First-principles data

Task: estimate the r2SCAN+D4 result for LaAuSe2 (C2/m) (remark: doubtful: it includes the strain energy of another functional's geometry).
Answer: E_form -1.4 eV atom⁻¹

Q: What does GGA-PBEsol give for hexagonal HgLaSi (P6₃/mmc)?
A: The E_form is -0.6 eV atom⁻¹.

Task: estimate the TPSS result for PbTaO3 (Pm-3m).
Answer: E_form -2.1 eV atom⁻¹

Task: estimate the GGA-PBEsol result for Sr3BeN2O (P4/mmm).
Answer: E_form -1.4 eV atom⁻¹